First-principles data

D022 VAl₃ (I4/mmm), Al3Ti-type structure
functional: RPBE + Boltzmann transport
remark: the same calculation in r2SCAN missed its lab check
phonon-limited electrical resistivity along a at 373 K: 53.9 micro-ohm cm
electron-phonon resistivity at 373 K along [001]: 32.8 micro-ohm cm
direction-averaged phonon-limited resistivity at 373 K: 44.4 micro-ohm cm

tetragonal Ni₂CaGe₂ (I4/mmm)
functional: r2SCAN + Boltzmann transport
remark: this method missed its lab check
phonon-limited electrical resistivity along a at 373 K: 24.8 micro-ohm cm
electron-phonon resistivity at 373 K along [001]: 21.0 micro-ohm cm
direction-averaged phonon-limited resistivity at 373 K: 23.4 micro-ohm cm

tetragonal Ag₂SrGe₂ (I4/mmm)
functional: RPBE + Boltzmann transport
remark: the same calculation in r2SCAN missed its lab check
phonon-limited electrical resistivity along a at 373 K: 25.9 micro-ohm cm
electron-phonon resistivity at 373 K along [001]: 12.1 micro-ohm cm
direction-averaged phonon-limited resistivity at 373 K: 18.7 micro-ohm cm

B27-TiB
functional: RPBE + Boltzmann transport
remark: the same calculation in r2SCAN missed its lab check
phonon-limited electrical resistivity along a at 373 K: 35.6 micro-ohm cm
ρ_b(373 K), phonon-limited: 14.1 micro-ohm cm
electron-phonon resistivity at 373 K along [001]: 31.4 micro-ohm cm
direction-averaged phonon-limited resistivity at 373 K: 22.9 micro-ohm cm

Ca2Pd3Ge (R-3m)
functional: r2SCAN+SOC + Boltzmann transport
remark: the same calculation in r2SCAN missed its lab check
phonon-limited electrical resistivity along a at 373 K: 23.1 micro-ohm cm
electron-phonon resistivity at 373 K along [001]: 11.5 micro-ohm cm
direction-averaged phonon-limited resistivity at 373 K: 17.3 micro-ohm cm

WC-type MoP
functional: RPBE + Boltzmann transport
remark: the same calculation in r2SCAN missed its lab check
phonon-limited electrical resistivity along a at 373 K: 17.0 micro-ohm cm
electron-phonon resistivity at 373 K along [001]: 12.6 micro-ohm cm
direction-averaged phonon-limited resistivity at 373 K: 15.2 micro-ohm cm

hexagonal Cu₅Ca (P6/mmm)
functional: PBEsol + Boltzmann transport
remark: the same calculation in r2SCAN missed its lab check
phonon-limited electrical resistivity along a at 373 K: 8.16 micro-ohm cm
electron-phonon resistivity at 373 K along [001]: 4.83 micro-ohm cm
direction-averaged phonon-limited resistivity at 373 K: 6.63 micro-ohm cm

θ-Al₂Cu
functional: PBEsol + Boltzmann transport
remark: the same calculation in r2SCAN missed its lab check
phonon-limited electrical resistivity along a at 373 K: 6.62 micro-ohm cm
electron-phonon resistivity at 373 K along [001]: 6.36 micro-ohm cm
direction-averaged phonon-limited resistivity at 373 K: 6.53 micro-ohm cm